Computed values

RPBE on r2SCAN geometries gives Zr migration by the vacancy mechanism in HfC (Fm-3m) (on Hf's site, paired with a vacancy of Hf) (remark: the same calculation in r2SCAN missed its lab check; a lower path may be missing) an activation energy of diffusion at a fixed vacancy concentration of 4.67 eV.

PBEsol on r2SCAN geometries predicts that Sn diffusion by exchange with a vacancy in niobium subnitride (P-31m) (on the Nb sublattice, in a pair with one Nb vacancy) (remark: the same calculation in r2SCAN missed its lab check) has an activation energy of diffusion at a fixed vacancy concentration of 2.93 eV.

RPBE on r2SCAN geometries gives Ga diffusion by exchange with a vacancy in niobium trialuminide (I4/mmm) (on the Al sublattice, in a pair with one Al vacancy) (remark: the same calculation in r2SCAN missed its lab check) an activation energy of diffusion at a fixed vacancy concentration of 0.95 eV.

r²SCAN predicts that Ir migration by the vacancy mechanism in NiSi2 (Fm-3m) (on Ni's site, paired with a vacancy of Ni) (remark: this method missed its lab check; an upper bound) has an activation energy of diffusion at a fixed vacancy concentration of 4.81 eV.

r²SCAN predicts that Pd diffusion by exchange with a vacancy in tantalum diboride (P6/mmm) (on the Ta sublattice, in a pair with one Ta vacancy) (remark: this method missed its lab check; the ideal crystal is unstable in this method) has an activation energy of diffusion at a fixed vacancy concentration of 4.99 eV.

r²SCAN predicts that Na migration by the vacancy mechanism in Mo3Al (Pm-3n) (on Mo's site, paired with a vacancy of Mo) (remark: this method missed its lab check; an upper bound) has an activation energy of diffusion at a fixed vacancy concentration of 2.52 eV.

optB86b-vdW on r2SCAN geometries predicts that Sb migration by the vacancy mechanism in OsAl (Pm-3m) (on Al's site, paired with a vacancy of Al) (remark: the same calculation in r2SCAN missed its lab check; an upper bound) has an activation energy of diffusion at a fixed vacancy concentration of 3.29 eV.

r²SCAN predicts that Bi diffusion by exchange with a vacancy in nickel monoaluminide (Pm-3m) (starting from an Bi_Ni–V_Ni pair, whose minimum-energy arrangement puts Bi on the Al sublattice) (remark: this method missed its lab check; may not be converged with the cell's size; an upper bound) has an activation energy of diffusion at a fixed vacancy concentration of 1.74 eV.

PBEsol on r2SCAN geometries gives Sc migration by the vacancy mechanism in Ti2AlC (P63/mmc) (on Al's site, paired with a vacancy of Al) (remark: the same calculation in r2SCAN missed its lab check; a structure wasn't relaxed in its final electronic state) an activation energy of diffusion at a fixed vacancy concentration of 0.98 eV.

RPBE on r2SCAN geometries predicts that Mg migration by the vacancy mechanism in Pd2Si (P-62m) (on Pd's site, paired with a vacancy of Pd) (remark: the same calculation in r2SCAN missed its lab check; the whole cell distorts, so it may depend on the cell's size) has an activation energy of diffusion at a fixed vacancy concentration of 1.04 eV.

RPBE on r2SCAN geometries gives Be diffusion by exchange with a vacancy in moly disilicide (I4/mmm) (on the Si sublattice, in a pair with one Si vacancy) (remark: the same calculation in r2SCAN missed its lab check; may not be converged with the cell's size) an activation energy of diffusion at a fixed vacancy concentration of 0.96 eV.

r²SCAN gives Nb diffusion by exchange with a vacancy in molybdenum monophosphide (P-6m2) (on the Mo sublattice, in a pair with one Mo vacancy) (remark: this method missed its lab check; a structure wasn't relaxed in its final electronic state) an activation energy of diffusion at a fixed vacancy concentration of 4.04 eV.

r²SCAN gives Zr migration by the vacancy mechanism in IrO2 (P42/mnm) (on Ir's site, paired with a vacancy of Ir) (remark: this method missed its lab check; a structure wasn't relaxed in its final electronic state) an activation energy of diffusion at a fixed vacancy concentration of 4.73 eV.

PBEsol on r2SCAN geometries gives Zr migration by the vacancy mechanism in TiSi2 (Cmcm) (on Ti's site, paired with a vacancy of Ti, axes a < c < b) (remark: the same calculation in r2SCAN missed its lab check; an upper bound) an activation energy of diffusion at a fixed vacancy concentration of 5.66 eV.

RPBE on r2SCAN geometries gives Cd diffusion by exchange with a vacancy in titanium mononitride (Fm-3m) (on the N sublattice, in a pair with one N vacancy) (remark: the same calculation in r2SCAN missed its lab check) an activation energy of diffusion at a fixed vacancy concentration of 2.89 eV.

RPBE on r2SCAN geometries gives Cd diffusion by exchange with a vacancy in trinickel silicide (Pm-3m) (on the Ni sublattice, in a pair with one Ni vacancy) (remark: the same calculation in r2SCAN missed its lab check; an upper bound) an activation energy of diffusion at a fixed vacancy concentration of 0.66 eV.